Calculated properties

Crystal & Symmetry & Functional & Remark & Net magnetic moment [μB per atom] \\
\hline
AlGaO$_6$SiSr & P2$_1$/c & r2SCAN & - & 0.00 \\
HfNa$_6$S$_9$Sn$_2$ & C2/m & r2SCAN+rVV10 & - & 0.00 \\
O$_{24}$PdZn$_{23}$ & C2/m & r2SCAN & - & 0.00 \\
CsHf$_4$N$_7$Zr$_2$ & R-3m & r2SCAN & - & 0.00 \\
B$_2$BeSi$_2$ & P6$_3$mc & r2SCAN & - & 0.00 \\
SrZn2As2 & P-3m1 & r2SCAN & - & 0.00 \\
AgNb2Se4 & Pnnm & r2SCAN & - & 0.00 \\
O$_6$Pa$_2$Sr & P-31m & r2SCAN & - & 0.00 \\
Hf$_{14}$Li$_7$N$_{18}$ & C2/m & r2SCAN & - & 0.00 \\
Bi$_4$ILi$_2$ & R-3m & r2SCAN+rVV10 & - & 0.00 \\
O$_3$Sc$_2$ & C2/m & r2SCAN+rVV10 & - & 0.00 \\
CuO$_4$Se & Pnma & r2SCAN+U+rVV10 & - & 0.00 \\
Ag3PrSe3 & #162 & r2SCAN+rVV10 & 4f moments left out & 0.00 \\
SrCaLaIn5As6 & P3m1 & r2SCAN+rVV10 & - & 0.00 \\
As$_4$Fe$_4$LiMg & P4mm & r2SCAN & - & 0.00 \\
Hf$_3$Si$_2$ & P4/mbm & r2SCAN & - & 0.00 \\
BaLaOs$_2$SSnZr$_3$ & P4/nmm & r2SCAN & - & 0.00 \\
Co$_3$Ga$_8$NiRh$_4$ & Pm-3m & r2SCAN & - & 0.05 \\
Al$_2$O$_5$Pb$_2$ & Pbam & r2SCAN & - & 0.00 \\
Ba$_4$CuIr$_4$Mn & P2/m & r2SCAN & - & 0.00 \\
HN$_2$O$_2$PRa$_2$ & Pnma & r2SCAN+D4 & - & 0.00 \\
Zn4BeO5 & Cmc21 & HSE06 & - & 0.00 \\
Ba$_2$SnTe$_4$ & P2$_1$/m & r2SCAN+rVV10 & - & 0.00 \\
Al$_2$BeC$_2$ & P-4m2 & r2SCAN & - & 0.00 \\